MgCd3S4 (magnesium cadmium sulfide) (space group R3m), Mg-site Cu (CuMg), 1 in 4 by PBE (remark: doubtful) => total spin magnetic moment of the cell 0.949 μ_B
tetragonal PbTiO3 (space group P4mm) by PBEsol => frequency of the highest optical mode at Γ in the computed cell 809.1 cm-1